Calculated properties

crystal	space group	method	ΔE$_f$ [eV per atom]
Zr$_3$Se$_4$	C2/m	DFT (r2SCAN)	-1.53